* Sr₂Pd₂Si (Fdd2): r²SCAN Fermi-level density of states 0.12 per eV per atom
* LaY₂ScAs₄ (P2/m): r2SCAN+rVV10 Fermi-level density of states 0.082 per eV per atom
* Sr₂PtAlO₆ (P1̄): r²SCAN Fermi-level density of states 0.49 per eV per atom
* CaMgZnAl (F-43m): r²SCAN Fermi-level density of states 0.27 per eV per atom
* BaSrAs (P21/m): r2SCAN+rVV10 Fermi-level density of states 0.32 per eV per atom
* La2Sb2TeS (P4mm): r2SCAN+rVV10 Fermi-level density of states 0.088 per eV per atom
* Y2Pd2Si (C2/c): r²SCAN Fermi-level density of states 0.39 per eV per atom
* La2Rh3Al9 (C2/c): r²SCAN Fermi-level density of states 0.39 per eV per atom